DFT-PBEsol gives atomic V adsorbed on the Si-terminated surface of (10-11)-oriented C40 VSi2 (topmost atoms moved to the most favorable positions found, as-cut periodicity retained) (remark: the same calculation in r2SCAN missed its lab check on pure metals' adatoms; its lowest form is V on Si's site plus Si adatom; a lower path may exist; uses lower magnetic states in which it wasn't relaxed; this form of the face wouldn't be stable in equilibrium) a transition state energy ETS across [010] with the unreconstructed defect as the energy zero of 1.34 eV.